Calculated properties

According to detailed balance with unit sticking on r²SCAN+rVV10//rev-vdW-DF2, Al-terminated Ni₂Al₃(101̄1) with adsorbed AlH₂(acac) (acac: acetylacetonate) (remark: the same calculation in rev-vdW-DF2 missed its lab check on binding energies; a bond is so stretched that an adsorbate may be little more than its pieces) has a common logarithm of the desorption rate coefficient k_des in s⁻¹ at 200 °C of -14.8, a common logarithm of the desorption rate coefficient k_des in s⁻¹ at 300 °C of -8.7 and a common logarithm of the desorption rate coefficient k_des in s⁻¹ at 400 °C of -4.5.

At the detailed balance with unit sticking on RPBE//rev-vdW-DF2 level, Al(CH₃)I₂ adsorbed on the Al/Cu-terminated (101) surface of θ-CuAl₂ (remark: the same calculation in rev-vdW-DF2 missed its lab check on binding energies; some starts fell apart, so it may be short-lived) shows a common logarithm of the desorption rate coefficient k_des in s⁻¹ at 200 °C of 10.4, a common logarithm of the desorption rate coefficient k_des in s⁻¹ at 300 °C of 11.5 and a common logarithm of the desorption rate coefficient k_des in s⁻¹ at 400 °C of 12.3.

At the detailed balance with unit sticking on optB88-vdW//rev-vdW-DF2 level, HMe-amd on Al/Ru-terminated RuAl(110) (HMe-amd: N,N'-dimethylacetamidine) (remark: the same calculation in rev-vdW-DF2 missed its lab check on binding energies) shows a common logarithm of the desorption rate coefficient k_des in s⁻¹ at 200 °C of -1.0, a common logarithm of the desorption rate coefficient k_des in s⁻¹ at 300 °C of 2.7 and a common logarithm of the desorption rate coefficient k_des in s⁻¹ at 400 °C of 5.2.

According to detailed balance with unit sticking on rev-vdW-DF2, CH₃NH₂ on Al-terminated D0₂₃-ZrAl₃(110) (remark: this method missed its lab check on binding energies) has a common logarithm of the desorption rate coefficient k_des in s⁻¹ at 200 °C of 5.4, a common logarithm of the desorption rate coefficient k_des in s⁻¹ at 300 °C of 7.2 and a common logarithm of the desorption rate coefficient k_des in s⁻¹ at 400 °C of 8.5.

According to detailed balance with unit sticking on optB88-vdW//rev-vdW-DF2, HF on Si-terminated HfSi(210) (b < c < a setting) (remark: the same calculation in rev-vdW-DF2 missed its lab check on binding energies) has a common logarithm of the desorption rate coefficient k_des in s⁻¹ at 200 °C of 8.2, a common logarithm of the desorption rate coefficient k_des in s⁻¹ at 300 °C of 9.3 and a common logarithm of the desorption rate coefficient k_des in s⁻¹ at 400 °C of 10.1.